DFT results

| compound | symmetry | case | theory | result |
|---|---|---|---|---|
| CuDyPb | F-43m, no. 216 | - | DFT (PBEsol) | atomic volume 22.9 A^3/atom |
| Cl2Rb | I4/mmm, no. 139 | (110) in-plane biaxial strain of +1.5% | DFT (PBEsol) | harmonic mean of the directional hole effective masses 1.257 m_e; strain energy E_s 1.167 meV atom⁻¹; average in-plane normal stress (+ tensile, − compressive) 0.351 GPa |
| As2Cu3K2Rb | R-3m, no. 166 | - | DFT (PBEsol) | Debye temperature from elastic constants 209.9 K |
| YSc2Pd3 | P4/mmm | at 5 GPa | DFT (LDA) | mean density of states in a window of roughly ±0.2 eV centred on E_F 0.679 states/eV per atom |
| AgAu | I4_1/amd, no. 141 | I41/amd before relaxation | DFT (r2SCAN) | compression modulus 128 GPa |
| Na2Te5 | C2/m, no. 12 | - | DFT (r2SCAN) | atomic volume 34.1 A^3/atom |
| Ni2Si2Zn | C2/m, no. 12 | - | hybrid DFT (HSE06) | mean density of states in a window of roughly ±0.2 eV centred on E_F 0.244 states/eV per atom |
| cubic CMo | Fm-3m, no. 225 | - | vdW-DF-cx | mean density of states in a window of roughly ±0.2 eV centred on E_F 0.650 states/eV per atom; ⟨v_F⟩ 5.708 10⁵ m/s; energy relative to the WC-type phase 299.5 meV atom⁻¹ |